Computed values

compound; case; method; remark; result
a-Al2O3/a-InGaZnO4 stack; "O vacancy with added S (charge 0; 0.3 Å into the amorphous Al2O3 from the interface; nearest its centre are S at 0.0 Å, Al at 2.2 Å and Al at 2.4 Å) in a stack"; PBEsol on HSE06 geometries; "atoms' shifts narrowly missed their lab check; one small model of the interface; includes a wider rearrangement of the stack"; "initial-state O 1s binding-energy shift caused by the defect (one atom 3.3 Å from the defect's centre) 0.10 eV; initial-state O 1s binding-energy shift caused by the defect (one atom 3.4 Å from the defect's centre) -0.09 eV; initial-state Al 2p binding-energy shift caused by the defect (one atom 3.6 Å from the defect's centre) -0.28 eV; initial-state O 1s binding-energy shift caused by the defect (one atom 3.7 Å from the defect's centre) -0.99 eV"
o-Hf0.5Zr0.5O2(100)/a-SiO2 heterostructure; "O vacancy (charge +2; 3.0 Å into the orthorhombic Hf0.5Zr0.5O2 from the interface; nearest its centre are O at 2.2 Å, O at 2.2 Å and Hf at 2.3 Å) in a stack"; PBEsol on HSE06 geometries; "atoms' shifts narrowly missed their lab check; one small model of the interface; the alloy is an ordered stand-in"; "initial-state O 1s binding-energy shift caused by the defect (one atom 2.2 Å from the defect's centre, the lower in value of 2 sorts there) 0.33 eV; initial-state O 1s binding-energy shift caused by the defect (one atom 2.2 Å from the defect's centre, the higher in value of 2 sorts there) 0.75 eV; initial-state Hf 4f binding-energy shift caused by the defect (one atom 2.3 Å from the defect's centre) 0.31 eV; initial-state Zr 3d binding-energy shift caused by the defect (one atom 2.4 Å from the defect's centre) 0.38 eV; initial-state O 1s binding-energy shift caused by the defect (one atom 2.4 Å from the defect's centre, the lower in value of 2 sorts there) 0.27 eV; initial-state O 1s binding-energy shift caused by the defect (one atom 2.4 Å from the defect's centre, the higher in value of 2 sorts there) 0.42 eV"
TaN(001)/a-SiO2/TaN(001) stack with 4.0 extra O atoms per nm²; "O vacancy (3.9 Å into the amorphous SiO2 from the electrode's outer plane; nearest its centre are Si at 1.2 Å, Si at 1.5 Å and O at 2.4 Å) in a stack"; PBEsol on r²SCAN geometries; "atoms' shifts narrowly missed their lab check; one small model of the interface"; "initial-state O 1s binding-energy shift caused by the defect (one atom 2.7 Å from the defect's centre) 0.00 eV; initial-state O 1s binding-energy shift caused by the defect (one atom 2.9 Å from the defect's centre) 0.10 eV; initial-state O 1s binding-energy shift caused by the defect (one atom 3.2 Å from the defect's centre) -0.03 eV; initial-state Si 2p binding-energy shift caused by the defect (one atom 3.3 Å from the defect's centre) -0.06 eV; initial-state Si 2p binding-energy shift caused by the defect (one atom 3.5 Å from the defect's centre) 0.02 eV; initial-state O 1s binding-energy shift caused by the defect (one atom 3.6 Å from the defect's centre) -0.07 eV"
a-Al2O3/a-In3GaZn2O8 stack; "O vacancy with added N (charge +1; 0.1 Å into the amorphous In3GaZn2O8 from the interface; nearest its centre are N at 0.0 Å, O at 1.5 Å and Al at 1.9 Å) in a stack"; PBEsol on HSE06 geometries; "atoms' shifts narrowly missed their lab check; one small model of the interface"; "initial-state O 1s binding-energy shift caused by the defect (one atom 1.5 Å from the defect's centre) 3.74 eV; initial-state Al 2p binding-energy shift caused by the defect (one atom 1.9 Å from the defect's centre) 0.63 eV; initial-state Ga 2p binding-energy shift caused by the defect (one atom 2.0 Å from the defect's centre) 0.28 eV; initial-state In 3d binding-energy shift caused by the defect (one atom 2.3 Å from the defect's centre) 0.31 eV; initial-state Al 2p binding-energy shift caused by the defect (one atom 2.6 Å from the defect's centre, the lower in value of 2 sorts there) 1.02 eV; initial-state Al 2p binding-energy shift caused by the defect (one atom 2.6 Å from the defect's centre, the higher in value of 2 sorts there) 1.43 eV"
GeO2 layer on the (001) surface of germanium; "O vacancy (charge 0; 4.9 Å into the amorphous GeO2 from the interface; nearest its centre are Ge at 1.6 Å, O at 2.6 Å and O at 2.9 Å) in a stack"; PBEsol on HSE06 geometries; "atoms' shifts narrowly missed their lab check; one small model of the interface; atoms move off their sites"; "initial-state O 1s binding-energy shift caused by the defect (one atom 3.7 Å from the defect's centre, the 2nd highest in value of 3 sorts there) -0.24 eV; initial-state O 1s binding-energy shift caused by the defect (one atom 3.7 Å from the defect's centre, the highest in value of 3 sorts there) -0.01 eV; initial-state O 1s binding-energy shift caused by the defect (one atom 4.1 Å from the defect's centre) -0.15 eV; initial-state Ge 2p binding-energy shift caused by the defect (mean over 2 atoms 4.3 Å from the defect's centre) -0.21 eV"
a-HfO2/a-In3GaZn2O8 stack; "interstitial H (charge +1; 0.7 Å into the amorphous HfO2 from the interface; nearest its centre are H at 0.0 Å, O at 1.0 Å and O at 2.3 Å) in a stack"; PBEsol on HSE06 geometries; "atoms' shifts narrowly missed their lab check; one small model of the interface"; "initial-state O 1s binding-energy shift caused by the defect (one atom 2.9 Å from the defect's centre) 0.11 eV; initial-state O 1s binding-energy shift caused by the defect (one atom 3.0 Å from the defect's centre) 0.15 eV; initial-state Ga 2p binding-energy shift caused by the defect (one atom 3.0 Å from the defect's centre) 0.11 eV; initial-state In 3d binding-energy shift caused by the defect (one atom 3.1 Å from the defect's centre) 0.14 eV; initial-state In 3d binding-energy shift caused by the defect (one atom 3.2 Å from the defect's centre) 0.21 eV; initial-state O 1s binding-energy shift caused by the defect (one atom 3.3 Å from the defect's centre) 0.03 eV"
Mo(110)/m-HfO2(010)/Mo(110) MIM structure with 5.6 added oxygen atoms per nm²; "O vacancy (4.3 Å into the monoclinic HfO2(010) from the electrode's outer plane; nearest its centre are Hf at 2.1 Å, Hf at 2.2 Å and Hf at 2.2 Å) in a stack"; PBEsol on r²SCAN geometries; "atoms' shifts narrowly missed their lab check; one small model of the interface; a lower structure may be missing"; "initial-state O 1s binding-energy shift caused by the defect (one atom 2.5 Å from the defect's centre) 0.16 eV; initial-state O 1s binding-energy shift caused by the defect (mean over 2 atoms 2.6 Å from the defect's centre) 0.11 eV; initial-state O 1s binding-energy shift caused by the defect (mean over 2 atoms 2.9 Å from the defect's centre) 0.03 eV; initial-state O 1s binding-energy shift caused by the defect (one atom 3.3 Å from the defect's centre) -0.02 eV; initial-state O 1s binding-energy shift caused by the defect (mean over 2 atoms 3.5 Å from the defect's centre) -0.01 eV; initial-state O 1s binding-energy shift caused by the defect (one atom 3.6 Å from the defect's centre) 0.01 eV"
TiN(111)–orthorhombic Hf0.5Zr0.5O2–TiN(111) sandwich structure with its oxygen content raised by 5.6 atoms/nm²; "O vacancy (3.9 Å into the orthorhombic Hf0.5Zr0.5O2 from the electrode's outer plane that the polarization points towards; nearest its centre are Hf at 1.9 Å, Zr at 2.0 Å and Hf at 2.1 Å) in a stack"; PBEsol on r²SCAN geometries; "atoms' shifts narrowly missed their lab check; one small model of the interface; the oxide has a head-to-head domain wall"; "initial-state O 1s binding-energy shift caused by the defect (one atom 2.6 Å from the defect's centre, the 3rd highest in value of 3 sorts there) 0.03 eV; initial-state O 1s binding-energy shift caused by the defect (one atom 2.6 Å from the defect's centre, the 2nd highest in value of 3 sorts there) 0.11 eV; initial-state O 1s binding-energy shift caused by the defect (one atom 2.6 Å from the defect's centre, the highest in value of 3 sorts there) 0.18 eV; initial-state Zr 3d binding-energy shift caused by the defect (one atom 2.9 Å from the defect's centre) -0.18 eV; initial-state O 1s binding-energy shift caused by the defect (one atom 3.0 Å from the defect's centre) -0.01 eV; initial-state O 1s binding-energy shift caused by the defect (one atom 3.1 Å from the defect's centre) 0.04 eV"
amorphous Al2O3 on amorphous InGaZn4O7; "O vacancy (charge 0; 1.0 Å into the amorphous InGaZn4O7 from the interface; nearest its centre are Ga at 1.7 Å, Zn at 1.7 Å and O at 2.9 Å) in a stack"; PBEsol on HSE06 geometries; "atoms' shifts narrowly missed their lab check; one small model of the interface; includes a wider rearrangement of the stack; atoms move off their sites"; "initial-state O 1s binding-energy shift caused by the defect (one atom 3.1 Å from the defect's centre, the 2nd highest in value of 3 sorts there) 0.35 eV; initial-state O 1s binding-energy shift caused by the defect (one atom 3.1 Å from the defect's centre, the highest in value of 3 sorts there) 0.71 eV; initial-state Al 2p binding-energy shift caused by the defect (one atom 3.2 Å from the defect's centre) 0.43 eV; initial-state O 1s binding-energy shift caused by the defect (one atom 3.2 Å from the defect's centre) 0.07 eV; initial-state Ga 2p binding-energy shift caused by the defect (one atom 3.2 Å from the defect's centre) -0.28 eV; initial-state O 1s binding-energy shift caused by the defect (one atom 3.4 Å from the defect's centre, the 3rd highest in value of 3 sorts there) -0.44 eV"
amorphous Al2O3 on amorphous InGa3Zn2O8; "N on O's site with added H (charge +6; 1.6 Å into the amorphous InGa3Zn2O8 from the interface; nearest its centre are O at 1.2 Å, N at 1.7 Å and H at 1.7 Å) in a stack"; PBEsol on HSE06 geometries; "atoms' shifts narrowly missed their lab check; one small model of the interface; includes a wider rearrangement of the stack; an unsure alignment"; "initial-state O 1s binding-energy shift caused by the defect (one atom 4.0 Å from the defect's centre, the higher in value of 2 sorts there) 0.59 eV; initial-state Zn 2p binding-energy shift caused by the defect (one atom 4.2 Å from the defect's centre) 0.75 eV; initial-state O 1s binding-energy shift caused by the defect (one atom 4.4 Å from the defect's centre) 0.72 eV; initial-state O 1s binding-energy shift caused by the defect (one atom 4.5 Å from the defect's centre) 0.54 eV; initial-state In 3d binding-energy shift caused by the defect (one atom 4.5 Å from the defect's centre) 0.76 eV"
a-HfO2 on monolayer WS2; "O vacancy (charge +2; 1.1 Å into the amorphous HfO2 from the interface; nearest its centre are O at 1.1 Å, Hf at 1.9 Å and Hf at 2.5 Å) in a stack"; PBEsol on HSE06+D3(BJ) geometries; "atoms' shifts narrowly missed their lab check; one small model of the interface; atoms move off their sites; the defect has rebonded away from its first site"; "initial-state O 1s binding-energy shift caused by the defect (one atom 1.1 Å from the defect's centre) 1.05 eV; initial-state Hf 4f binding-energy shift caused by the defect (one atom 1.9 Å from the defect's centre) 0.89 eV; initial-state Hf 4f binding-energy shift caused by the defect (one atom 2.5 Å from the defect's centre) 0.89 eV; initial-state O 1s binding-energy shift caused by the defect (one atom 2.7 Å from the defect's centre) 0.55 eV; initial-state S 2p binding-energy shift caused by the defect (one atom 2.9 Å from the defect's centre) 0.31 eV; initial-state O 1s binding-energy shift caused by the defect (one atom 3.0 Å from the defect's centre) 0.39 eV"
SiO2-covered Si(111) (model #2); "Si dangling bond (backed by three Si, a centre of the Pb family) (charge +1; 2.0 Å into the Si from the interface; nearest its centre are Si at 0.0 Å, Si at 2.3 Å and Si at 2.3 Å) in a stack"; PBEsol on HSE06 geometries; "atoms' shifts narrowly missed their lab check; one small model of the interface"; "initial-state O 1s binding-energy shift caused by the defect (one atom 3.9 Å from the defect's centre) 0.31 eV; initial-state Si 2p binding-energy shift caused by the defect (one atom 3.9 Å from the defect's centre) 0.36 eV; initial-state Si 2p binding-energy shift caused by the defect (mean over 2 atoms 4.0 Å from the defect's centre, the lower in value of 2 sorts there) 0.32 eV; initial-state Si 2p binding-energy shift caused by the defect (one atom 4.0 Å from the defect's centre, the higher in value of 2 sorts there) 0.36 eV; initial-state O 1s binding-energy shift caused by the defect (one atom 4.0 Å from the defect's centre) 0.31 eV; initial-state Si 2p binding-energy shift caused by the defect (mean over 2 atoms 4.1 Å from the defect's centre) 0.33 eV"
Al2O3/As-terminated GaAs(001); "As dangling bond (backed by two Ga and one As) (charge -1; 1.2 Å into the GaAs from the interface; nearest its centre are As at 0.0 Å, Ga at 2.5 Å and As at 2.5 Å) in a stack"; PBEsol on HSE06 geometries; "atoms' shifts narrowly missed their lab check; one small model of the interface"; "initial-state O 1s binding-energy shift caused by the defect (mean over 2 atoms 3.3 Å from the defect's centre, the higher in value of 2 sorts there) -0.34 eV; initial-state Al 2p binding-energy shift caused by the defect (one atom 3.3 Å from the defect's centre) -0.27 eV; initial-state O 1s binding-energy shift caused by the defect (one atom 3.4 Å from the defect's centre) -0.44 eV; initial-state Al 2p binding-energy shift caused by the defect (one atom 3.5 Å from the defect's centre) -0.38 eV; initial-state As 3d binding-energy shift caused by the defect (mean over 2 atoms 3.8 Å from the defect's centre) -0.26 eV; initial-state Al 2p binding-energy shift caused by the defect (one atom 4.0 Å from the defect's centre) -0.29 eV"
amorphous HfO2 on monolayer WSe2; "interstitial H (charge -1; 6.6 Å into the amorphous HfO2 from the interface; nearest its centre are H at 0.0 Å, Hf at 1.9 Å and Hf at 2.0 Å) in a stack"; PBEsol on HSE06+D3(BJ) geometries; "atoms' shifts narrowly missed their lab check; one small model of the interface; includes a wider rearrangement of the stack"; "initial-state O 1s binding-energy shift caused by the defect (one atom 3.7 Å from the defect's centre) -0.02 eV; initial-state O 1s binding-energy shift caused by the defect (one atom 3.8 Å from the defect's centre) -0.10 eV"
HfSiO4 layer on the (001) surface of silicon; "Si dangling bond (backed by two Si and one O) (charge 0; spin moment 1 μB; 0.6 Å into the Si from the interface; nearest its centre are Si at 0.0 Å, O at 1.7 Å and Si at 2.3 Å) in a stack"; PBEsol on HSE06 geometries; "atoms' shifts narrowly missed their lab check; one small model of the interface"; "initial-state O 1s binding-energy shift caused by the defect (one atom 4.1 Å from the defect's centre) 0.04 eV; initial-state Si 2p binding-energy shift caused by the defect (one atom 4.2 Å from the defect's centre) 0.01 eV"
a-HfO2/a-In2O3 stack; "O vacancy with 2 La in place of 2 Hf beside it (charge +2; 1.5 Å into the amorphous HfO2 from the interface; nearest its centre are La at 1.7 Å, La at 1.7 Å and O at 2.1 Å) in a stack"; PBEsol on HSE06 geometries; "atoms' shifts narrowly missed their lab check; one small model of the interface; includes a wider rearrangement of the stack"; "initial-state O 1s binding-energy shift caused by the defect (one atom 2.1 Å from the defect's centre) -0.36 eV; initial-state O 1s binding-energy shift caused by the defect (one atom 2.2 Å from the defect's centre) 0.47 eV; initial-state O 1s binding-energy shift caused by the defect (one atom 2.4 Å from the defect's centre) -0.06 eV; initial-state O 1s binding-energy shift caused by the defect (one atom 2.9 Å from the defect's centre) -0.01 eV; initial-state O 1s binding-energy shift caused by the defect (one atom 3.0 Å from the defect's centre) 0.75 eV; initial-state O 1s binding-energy shift caused by the defect (one atom 3.1 Å from the defect's centre) 0.41 eV"